At the scalar-relativistic LDA level, a neutral Tl atom interacting with a neutral Pb atom in vacuum (state: lowest found, energy reference: free atoms) (remark: not checked against measurements) shows a pair interaction energy at an interatomic distance of 0.45 Å of 8505.2 eV, a pair interaction energy at an interatomic distance of 0.5 Å of 5958.5 eV, a pair interaction energy at an interatomic distance of 0.6 Å of 3186.9 eV, a pair interaction energy at an interatomic distance of 0.7 Å of 1829.2 eV, a pair interaction energy at an interatomic distance of 0.8 Å of 1090.2 eV and a pair interaction energy at an interatomic distance of 0.9 Å of 671.1 eV.
According to r2SCAN, ZnO (zinc oxide) [P63mc, no. 186] (wurtzite phase, under pure shear stress on the (10-10) plane in the [-12-10] direction) has a length of the most stretched Zn–O bond at 0% shear strain of 1.973 Å, a length of the most stretched Zn–O bond at 1.4% shear strain of 1.973 Å, a length of the most stretched Zn–O bond at 3.5% shear strain of 1.974 Å, a length of the most stretched Zn–O bond at 7% shear strain of 1.974 Å, a length of the most stretched Zn–O bond at 10.5% shear strain of 1.976 Å and a length of the most stretched Zn–O bond at 14% shear strain of 1.978 Å.
At the B2GP-PLYP-D3(BJ)//ωB97X-D3(BJ) level, the gas-phase dissociative electron attachment e⁻ + tBuF → CH3CF(CH2)CH3 + H⁻ (parent molecule: tert-butyl fluoride) (remark: not checked against measurements) shows a thermodynamic energy threshold E_thr at 0 K of 3.79 eV.
At the transition-state theory on ωB97M-V//r2SCAN+rVV10 level, the reaction EtOH → OEt* + H* (by O-H scission, opening one of the surface's Si-O bonds; EtOH = ethanol) on amorphous SiO2 with 4.1 OH per nm² (1.45 nm² cell, gas at 10 Pa) (remark: r2SCAN+rVV10 missed its lab check on sticking probabilities; a lower path may exist; one patch of a glass that a learned potential made; the product can fall back, so it assumes a further step that takes 1 s; the slab has a lower form; with estimated vibrations) shows a common logarithm of the net per-site reaction rate in s⁻¹ at 150 °C, competition from other reactions ignored of -5.2, a common logarithm of the net per-site reaction rate in s⁻¹ at 250 °C, competition from other reactions ignored of -5.2, a common logarithm of the net per-site reaction rate in s⁻¹ at 350 °C, competition from other reactions ignored of -6.4 and a common logarithm of the net per-site reaction rate in s⁻¹ at 450 °C, competition from other reactions ignored of -7.3.
According to LAK on r2SCAN geometries, a Ga atom (bonded to 4 O; 3.19 Å from the defect) at interstitial H (charge -1; as H on metal; nearest metals Zn at 1.6 Å, Ga at 1.8 Å, In at 3.1 Å, Ga at 3.2 Å and Ga at 3.2 Å) in amorphous mixed oxide of indium, gallium and zinc in the atomic proportions 1:2:1 (remark: such values missed their lab check; a learned potential made the glass; usually not the lowest form at this charge) has a gallium-71 quadrupolar coupling C_Q of -9.5 MHz.
At the r2SCAN level, a Ga atom (bonded to 4 O; 3.85 Å from the defect) at interstitial H (charge +1; as a hydroxyl; nearest metals Zn at 2.3 Å, Ga at 2.5 Å, Zn at 2.6 Å, Ga at 2.7 Å and Zn at 3.4 Å) in InGaZnO4 (amorphous) (remark: such values missed their lab check; a learned potential made the glass) shows a gallium-71 quadrupolar coupling C_Q of -27.7 MHz and an electric-field-gradient (EFG) asymmetry η of 0.15.
According to optB88-vdW//r2SCAN+rVV10, the reaction N-H* + Ru(EtCp)2 → N-Ru(EtCp)* + EtCpH (Ru(EtCp)2 = bis(ethylcyclopentadienyl)ruthenium) at a full inhibitor layer of butanal (bound by butanal → C4H8O*; 0.9 per nm²) on amorphous Si3N4 with 4.3 NH2 and 4.3 NH per nm² (1.16 nm² cell) (remark: not checked against measurements; its edge-sharing tetrahedra may be unusually reactive; one patch of a glass that a learned potential made; the slab has a lower form) has an E_TS relative to the separated reactants of 1.11 eV, an activation barrier relative to the adsorbed state of 2.40 eV, an E_TS(inhibited) − E_TS(uninhibited), each at its best site of -0.18 eV, a reaction energy with the products still adsorbed, referenced to the separated reactants of 0.19 eV and a ΔE_rxn (separated reactants → separated products) of 1.51 eV.
At the r2SCAN + Kubo-Greenwood on PBEsol geometries level, randomly placed B atoms on Si sites in CoSi2 [Fm-3m] (12.1 per 100 lattice sites, or 18% of the Si sites, atoms at rest, averaged over directions) (remark: not checked against measurements; many defects may have changed form on relaxing) shows a residual resistivity ρ_0 of 232 μΩ-cm and a ratio of residual resistivity ρ_0 to defect content of 19 μΩ cm per % of sites.
At the harmonic transition-state theory on r2SCAN+rVV10//rev-vdW-DF2 level, the fragmentation Ta(CH3OH)(NH)(a) → Ta(NH)(a) + CH3OH(a) on (10-11)-oriented ε-TaN with nitrogen termination (remark: the same calculation in rev-vdW-DF2 missed its lab check on barriers) shows a base-10 logarithm of the forward reaction rate constant in s⁻¹ at 200 °C of 0.0, a base-10 logarithm of the forward reaction rate constant in s⁻¹ at 300 °C of 2.4, a base-10 logarithm of the forward reaction rate constant in s⁻¹ at 400 °C of 4.0 and a common logarithm of the rate constant of the back reaction in s⁻¹ per site, at 300 °C and unit coverages of 1.4.
At the r2SCAN ΔSCF on r2SCAN+rVV10 geometries level, a C atom (in C4H13N2Si; bonded to 3 H and N; one of 4 alike) of reacted SiH(NMe2)3 (split into C4H13N2Si (on Al and N) and C2H6N (on Al)) on bare AlN(10-10) (coverage 1.08 per nm²) (remark: not checked against measurements; other products may be lower) shows a C 1s CLS (ref.: C bonded to 3 H and N in SiH(NMe2)3 gas) of -0.22 eV, an initial-state C 1s binding-energy shift vs. C bound to 3 H and N in gas-phase tris(dimethylamino)silane (TDMAS) of 0.81 eV and a final-state (screening) part of the C 1s shift (relative to C bonded to 3 H and N in gaseous SiH(NMe2)3) of -1.03 eV.
According to RPBE, F segregant at the Ti-terminated Rh(111)/TiN(111) coincidence interface (areal solute density 1/1.00 nm⁻², commensurate 16:13 surface cells, θ = 13.9°, ε(TiN) = -0.4%, -0.4%) (remark: the same calculation in r2SCAN missed its lab check; an idealized interface, with no sites tried inside the TiN; the conductor would break within itself first) has a Rice-Wang change in cleavage work per impurity atom (negative when embrittling), impurity left on the TiN side of the cleaved interface of -4.22 eV.
At the scalar-relativistic r2SCAN level, a neutral Se atom interacting with a neutral Tl atom in vacuum (spin-polarized (unrestricted), lowest state found) shows a 2M_S at R = 0.35 Å of 1, a 2M_S at R = 0.45 Å of 3, a 2M_S at R = 0.5 Å of 1, a 2M_S at R = 0.6 Å of 1, a 2M_S at R = 0.7 Å of 1 and a 2M_S at R = 0.8 Å of 1.